Computed values

isolated Au adatom at the A-type step (square microfacet) of Mg(0001) by DFT (PBEsol) (remark: the adatom is metastable, as it's lower once it enters or rearranges the surface) → step attachment energy at the ascending step edge, relative to the terrace (negative if bound to the step) -0.924 eV
alpha-Al2O3, C_Al center, net magnetization 1 μB (q = -2), 2 μB (q = -3) by DD-r²SCAN (remark: one charge is never the lowest (negative U); the spin is unsure) → total mass-weighted distortion ΔQ (-2/-3) 2.21 amu^½ Å, largest single-atom relaxation between charge states -2 and -3 0.36 Å
bare Mo(110), band of the C-H stretch of CH3 bonded to N (the higher in wavenumber of 2 such; 2 modes per cell) at the reacting site after the step SiMe3(NMe2) → SiMe3* + NMe2*, 1.1 nm² cell by DFT (PBEsol) (remark: the product may have lower forms) → bond length averaged over the stretching bonds 1.112 Å
the gas-phase ligand exchange SiHCl3 + SnCl4 → SiCl4 + SnHCl3 by CCSD(T)//ωB97X-D3(BJ) (remark: not checked against measurements) → H(products) − H(reactants) at 298 K -13.8 kJ/mol
ordered Hf0.5Zr0.5O2 [No. 7], C_O-H_i pair, at an O site coordinated by 2 Hf and 1 Zr (mean distance 2.11 Å), magnetic moment 1 μB in charge state 0 and 0 μB in charge state -1, metastable configuration in charge state -1 by HISS (remark: one charge is never the lowest (negative U); such values missed their lab check) → vertical emission energy for radiative capture of an electron by the defect in charge state 0 1.82 eV, vertical excitation energy from the defect level to the CBM, initial charge state -1 4.23 eV
β-Si3N4(0001) surface terminated with 6.0 NH2 and 6.0 NH per nm², band of the antisymmetric Mo-F stretch of F bonded to Mo (mixed with the motion of the slab's own bonds; 2 modes per cell) at the reacting site after the step N-H* + MoF6 → N-MoF5* + HF, 1.5 nm² per periodic cell by r²SCAN+rVV10 (remark: not checked against measurements; other bonds also changed, which the equation doesn't show; the product may have lower forms; less sure, as it couples to atoms that were held) → absolute IR intensity A per cell (E-field perpendicular to the surface) 24 km/mol
amorphous indium-gallium oxide (2:1 In:Ga), O atom (neighbours Ga at 1.86 Å (which has 4 O), Ga at 1.88 Å (4 O), In at 2.08 Å (5 O); 1.87 Å from the defect) at an O vacancy (charge +2; the missing O was bonded to 3 In and 1 Ga; nearest metals Ga at 2.1 Å, In at 2.4 Å, In at 2.6 Å, Ga at 3.2 Å and In at 3.3 Å), broadening = 1 eV, energy calibrated to expt. ZnO peak by r²SCAN with a full core hole (remark: not checked against measurements; a learned potential made the glass) → peak absorption cross section at the oxygen K edge (1st peak out of 2) 1.24 Mb, O K-edge XAS intensity at the top of peak 2 of 2 (as a cross section) 0.51 Mb
gaseous MoCl(NH2), name: amidochloromolybdenum by binary-encounter-Bethe (BEB) theory on G0W0 levels//ωB97X-D3(BJ) (remark: not checked against measurements) → total electron impact ionisation cross-section at 10 eV 0.402 Å², total electron impact ionisation cross-section at 12 eV 1.30 Å², total electron impact ionisation cross-section at 15 eV 3.34 Å², total electron impact ionisation cross-section at 20 eV 6.25 Å², total electron impact ionisation cross-section at 30 eV 9.78 Å², total electron impact ionisation cross-section at 50 eV 12.3 Å²
amorphous InGaZnO_x (In/Ga/Zn molar ratio 1/3/2), O atom (neighbours Ga at 1.84 Å (which has 4 O), Ga at 1.87 Å (4 O), In at 2.15 Å (5 O)), quenched, defect-free, sample ID 6, 1 eV broadening applied, energy calibrant: measured ZnO peak by LAK with a full core hole on r²SCAN geometries (remark: such values missed their lab check; a learned potential made the glass) → onset energy of the oxygen K-edge NEXAFS spectrum at the 0.25 Mb level 532.76 eV, O K-edge XAS intensity-weighted average energy (IWAE, 528–548 eV) 538.57 eV, X-ray absorption peak energy E_p (O K edge, 1st of 2 peaks) 534.3 eV, O K-edge absorption peak energy (2nd of 2 peaks) 536.7 eV
zinc-blende GaP [F-43m], Mg on Ga's site next to Mg on Ga's site, charge -1, spin 1/2, about C2v symmetry, nucleus: Ga with 4 P at 2.31 to 2.37 Å, 2.31 Å from the atom with the most spin, mean of 2 alike by DD-PBE0 on HSE06 geometries (remark: probably depends on the cell's size; the isotropic part lacks core polarization) → isotropic hyperfine parameter a(⁶⁹Ga) -36.0 MHz, dipolar hyperfine coupling T(⁶⁹Ga) (A∥ = A_iso + 2T) -1.09 MHz
Ti2N [No. 136], interstitial sulfur (S_i) diffusion, S on the N site with that atom kicked out in the ground state, along the fastest diffusion direction, [001], H2S and H2 at 1 bar each, assuming a dilute solution and no compound formation by PBEsol + harmonic transition-state theory on rescaled r²SCAN geometries and vibrations (remark: not checked against measurements; the lowest interstitial has a host atom off its site, which may take a high barrier to reach; in the undisturbed crystal it would dissolve less, bind to vacancies more strongly and perhaps move faster; one saddle of the network is mostly a move of host atoms, with an assumed prefactor; reaching this path from the most stable site may cost more) → log₁₀ of the permeability Φ (atoms m⁻¹ s⁻¹) at 400 °C 15.0, log₁₀ of the permeability Φ (atoms m⁻¹ s⁻¹) at 800 °C 16.7
glassy GeS2, one Kr atom, saddle-point configuration at one amorphous cell's bottleneck, nearest atom 1.94 Å from the bottleneck center in the gas-free matrix, minimum penetrant–matrix distance Kr–S 3.22 Å by r²SCAN+rVV10 (remark: a learned potential made the glass) → net charge on the Kr atom by Bader partitioning -0.01 e, Δr_max of the host atoms 1.44 Å, strain energy of the glass network 0.81 eV
NH2/H-terminated Si(100)-(2×1) (one of each per dimer, all NH2 on the same side of the dimer row), Zr atom (bonded to 4 N, and to N of the surface) of intact adsorbed Zr(NMe2)4, surface coverage 0.85 nm⁻² by HSE06 ΔSCF on r²SCAN+rVV10 geometries (remark: not checked against measurements; less sure for a transition metal in a compound) → zirconium 3d5/2 core-level binding energy shift relative to Zr with 4 N neighbours in gaseous Zr(NMe2)4 -1.00 eV
NaCl [No. 225], sheared along [11-2] on (111), cell otherwise free to relax by r2SCAN meta-GGA → stored elastic energy under 1.4% shear deformation 0.3 meV per atom, stored elastic energy under 3.5% shear deformation 1.7 meV per atom, stored elastic energy under 7% shear deformation 6.6 meV per atom, stored elastic energy under 10.5% shear deformation 14.9 meV per atom, stored elastic energy under 14% shear deformation 26.2 meV per atom, stored elastic energy under 17.5% shear deformation 40.3 meV per atom
Ge on Si's site near the interface of nitrided SiO2 on the polar faces of 4H-SiC, depth 3.2 Å into 4H-SiC measured from interface 1, the (0001) Si face of 4H-SiC facing nitrided SiO2 by HSE06 hybrid DFT (remark: one site in one model; shallow levels aren't counted) → charge state stable throughout the bandgap of 4H-SiC 0.00 e
Cl grain-boundary diffusion in the (11-22)[1-100] symmetric tilt GB of HCP Ru by r2SCAN meta-GGA (remark: this method missed its lab check) → relative energy of substitutional Cl, referenced to the most stable Cl state there 0.00 eV, relative stability of the Cl_Ru–V_Ru pair (energy above the most stable Cl state there) 0.99 eV, Cl interstitial(cy) energy relative to the Cl ground-state configuration there 1.58 eV